First-principles data

| Crystal | Case | Method | Remark | Result |
|---|---|---|---|---|
| step HCHO* → HCO* + H* on hfac-precovered Rh(111) (1.3 hfac/nm²) | 1.57 nm² cell, hfac: hexafluoroacetylacetonate | harmonic transition-state theory on rev-vdW-DF2 | this method missed its lab check on clean surfaces' barriers | log10 of the forward rate constant in s⁻¹ at 200 °C 13.0; log10 of the forward rate constant in s⁻¹ at 300 °C 13.0; log10 of the forward rate constant in s⁻¹ at 400 °C 13.1; log10(k<sub>rev</sub>/s⁻¹) at 300 °C, per site at unit coverages 7.5 |
| the reaction Ir(C2H4)(Cp)* → Ir(C2H4)* + (Cp)* on Ir(100) | - | harmonic transition-state theory on r²SCAN+rVV10//rev-vdW-DF2 | the same calculation in rev-vdW-DF2 missed its lab check on barriers; an adsorbate's ring lies on the surface, and has nearly left its metal | log10 of the forward rate constant in s⁻¹ at 200 °C 6.0; log10 of the forward rate constant in s⁻¹ at 300 °C 7.2; log10 of the forward rate constant in s⁻¹ at 400 °C 8.1 |
| the reaction Al(CH3CH(CH2)CH3)(acac)* → Al(CH3CH(CH2)CH3)* + acac* on Al/Cu-terminated θ-CuAl2(101) | acac: acetylacetonate | harmonic transition-state theory on rev-vdW-DF2 | this method missed its lab check on barriers | log10 of the forward rate constant in s⁻¹ at 200 °C 0.3; log10 of the forward rate constant in s⁻¹ at 300 °C 2.9; log10 of the forward rate constant in s⁻¹ at 400 °C 4.7; log10(k<sub>rev</sub>/s⁻¹) at 300 °C, per site at unit coverages 7.4 |
| the reaction SiH4* → SiH3* + H* on Ru(0001) precovered with 6.9 Cl per nm² | 1.02 nm² cell | harmonic transition-state theory on rev-vdW-DF2 | this method missed its lab check on clean surfaces' barriers; it may split as it lands | log10 of the forward rate constant in s⁻¹ at 200 °C 11.2; log10 of the forward rate constant in s⁻¹ at 300 °C 11.5; log10 of the forward rate constant in s⁻¹ at 400 °C 11.7 |
| reaction Ru(C6H6)(chd)* → Ru(chd)* + C6H6* on Al-terminated RuAl(100) precovered with 6.2 CH3 per nm² | 1.61 nm² cell, chd: 1,3-cyclohexadiene | harmonic transition-state theory on RPBE//rev-vdW-DF2 | may be too fast, as any rise to the separated fragments isn't counted; the reactant is unbound in this method, so this means little | log10 of the forward rate constant in s⁻¹ at 200 °C -17.6; log10 of the forward rate constant in s⁻¹ at 300 °C -12.4; log10 of the forward rate constant in s⁻¹ at 400 °C -8.8 |
| reaction MoCl<sub>4</sub>* + Al* → MoCl<sub>3</sub>* + AlCl* on Mo(110) precovered with 14.3 Al per nm² | simulation cell of 1.12 nm² in the surface plane | harmonic transition-state theory on optB88-vdW//rev-vdW-DF2 | the same calculation in rev-vdW-DF2 missed its lab check on clean surfaces' barriers; it may split as it lands; the barrier may be too low, as DFT didn't follow the whole path; may be too fast, as any rise to the separated fragments isn't counted | log10 of the forward reaction rate per site in s⁻¹ at unit coverages and 200 °C 6.6; log10 of the forward reaction rate per site in s⁻¹ at unit coverages and 300 °C 7.7; log10 of the forward reaction rate per site in s⁻¹ at unit coverages and 400 °C 8.5 |
| reaction Co(tmeda)Cl2* → Co(tmeda)Cl* + Cl* on Si-terminated CoSi2(111) precovered with 6.1 I per nm² | 1.49 nm² cell, tmeda: tetramethylethylenediamine | harmonic transition-state theory on rev-vdW-DF2 | this method missed its lab check on clean surfaces' barriers; an adsorbed state may be short-lived; the layer rearranges into a higher form than its reference, and a lower one may exist; the search may have missed a lower arrangement of the layer; no saddle, and the path may rise further; may be too fast, as any rise to the separated fragments isn't counted | log10 of the forward rate constant in s⁻¹ at 200 °C 6.1; log10 of the forward rate constant in s⁻¹ at 300 °C 7.2; log10 of the forward rate constant in s⁻¹ at 400 °C 7.9 |
| CH<sub>3</sub>CH<sub>2</sub>CH<sub>2</sub>C* dissociation to CH<sub>3</sub>CH<sub>2</sub>CHC* and H* on NiSi(010) with mixed Ni/Si termination (indexed with b < a < c) | - | harmonic transition-state theory on optB88-vdW//rev-vdW-DF2 | the same calculation in rev-vdW-DF2 missed its lab check on barriers | log10 of the forward rate constant in s⁻¹ at 200 °C 7.1; log10 of the forward rate constant in s⁻¹ at 300 °C 8.1; log10 of the forward rate constant in s⁻¹ at 400 °C 8.8; log10(k<sub>rev</sub>/s⁻¹) at 300 °C, per site at unit coverages 5.8 |